r2SCAN predicts that Y2ZnSb4 in P-4m2 has a density of states within about 0.2 eV of the Fermi energy of 0.309 states/eV per atom.
PBEsol gives MnFe$_5$Pd$_2$ in Pmmm, #47 (-2% biaxial strain in the (001) plane) a density of states within about 0.2 eV of the Fermi energy of 0.873 states/eV per atom, a spin polarization around the Fermi energy of -42.77 %, a largest on-site spin moment of 3.324 μB, a strain energy per atom of 3.275 meV per atom and an average in-plane normal stress (+ tensile, − compressive) of -1.496 GPa.
TM predicts that Ti$_2$MnIr$_2$PdAl$_2$ in P$\bar{4}$m2, #115 (+1.6% biaxial strain in the (001) plane) has a density of states within about 0.2 eV of the Fermi energy of 0.348 states/eV per atom.
MS0 predicts that BaSrCrSnO$_6$ in F$\bar{4}$3m, #216 has a density of states within about 0.2 eV of the Fermi energy of 0.484 states/eV per atom, a spin polarization around the Fermi energy of 100 % and a largest on-site spin moment of 2.086 μB.
TASK gives Mn$_3$FePd$_4$ in P4/mmm, #123 (remark: not the ground state) a density of states within about 0.2 eV of the Fermi energy of 0.434 states/eV per atom, a spin polarization around the Fermi energy of -52.58 % and a largest on-site spin moment of 4.249 μB.
LDA gives BeAg2SnSe4 in I-42m a density of states within about 0.2 eV of the Fermi energy of 0.120 states/eV per atom.
r2SCAN gives PdAg$_2$Se in Cmcm, #63 (-1.5% biaxial strain in the (001) plane) a density of states within about 0.2 eV of the Fermi energy of 0.118 states/eV per atom, a strain energy per atom of 2.848 meV per atom and an average in-plane normal stress (+ tensile, − compressive) of -1.645 GPa.
LDA predicts that face-centered cubic platinum has a density of states within about 0.2 eV of the Fermi energy of 1.732 states/eV per atom and an avg. Fermi velocity v$_F$ of 4.467 10⁵ m/s.